According to PBE+D3(BJ), TaWSe4 [P-3m1] (-0.8% uniaxial strain along [1-100]) has a mean lateral strain ε_lat of 0.141 %.
At the DFT (PBE) level, wurtzite zinc monosulfide (+0.5% [0001] uniaxial strain) shows a mean lateral strain ε_lat of -0.116 %.
At the DFT (PBE) level, AgAl [P-6m2, #187] (+0.8% [0001] uniaxial strain) shows a mean lateral strain ε_lat of -0.226 %.
At the DFT (PBEsol) level, Co2PdPtNi2 [P3m1, #156] (-1.6% [0001] uniaxial strain) shows a mean lateral strain ε_lat of 0.404 %.